DFT results

formula & space group & system & method & calculated energy gap [eV] \\
\hline
Ti2Nb2CN3 & #123 & - & HISS & 0.0 \\
Ti2AgAl3 & P3m1 & (11-20) surface, 5.8 Å film & HSE & 0.0 \\
Y7Pd2S2 & - & (010)-oriented film, about 15 Å thick (on the ordered crystal's own axes), with La for the outermost Y & HSE & 0.0 \\
Ta8Nb3 & #12 & - & HSE & 0.0 \\